Computed values

According to DFT (PBEsol), a (11-20)-oriented Al3Rh surface (P63/mmc, no. 194) (10.6 Å thick layer) has a D(E) averaged from about 0.2 eV below to about 0.2 eV above EF of 0.303 states/eV per atom.

According to vdW-DF2, a (0 1 0)-oriented Ge5Sn surface (P21/m, no. 11) (H-terminated 6.2 Å slab) (remark: doubtful: it includes the strain energy of another functional's geometry) has an E_surf with the bulk solid and H2 molecules as reference states of 0.448 J/m².

At the rMS-RPBEl level, a neutral Nb self-interstitial in HfK3Nb2O9 (P-3m1, no. 164) (30 atoms/cell) shows a D(E) averaged from about 0.4 eV below to about 0.4 eV above EF of 0.219 states/eV per atom.

At the BEEF-vdW level, a (100)-oriented film of InMgPt (roughly 14 angstroms thick) shows a calculated Eg of 0.00 eV.

At the WC level, Te4Ti (P4/mcc, no. 124) shows a calculated Eg of 0.00 eV.

At the HISS level, a (11-20)-oriented CaClNSr surface (R3m, no. 160) (7.5 Å thick layer) shows a calculated min. direct gap of 1.975 eV.

According to PBEsol+U, a (0 1 0)-oriented CdO3SnZn surface (P21/m, no. 11) (8.8 Å thick layer) (remark: doubtful: it includes the strain energy of another functional's geometry) has a γ_surf of 0.64 J/m².

According to r2SCAN meta-GGA, a neutral W vacancy (next to 4 Ta, 3 Ti and 1 W) in TiTaW2 (P-3m1) (36-atom cell, from the pure elements) has a defect formation enthalpy ΔHf of 2.84 eV.

According to HSE06 hybrid DFT, a neutral Sc vacancy (12-fold site) in Sc4CoSb (C2/c) (24-atom cell) has a calculated energy gap between occupied and unoccupied states of 0.000 eV.

At the PET-OMat-S (machine-learned potential) level, Ir2LaTa2 (I4/mmm, no. 139) shows a B0 of 146 GPa.

According to r2SCAN meta-GGA, a (11-20)-oriented CoCu3Ni3 surface (R3m, no. 160) (4.9 Å thick layer) has a vacuum work function of 4.37 eV.

At the r2SCAN meta-GGA level, Ca on the Ba site (site 1 of 2) in Ba3O9Ru2Sc (P-3m1, no. 164) (on 1 of 6 sublattice sites) (remark: doubtful: it includes the strain energy of another functional's geometry) shows a substitutional energy of 0.55 eV.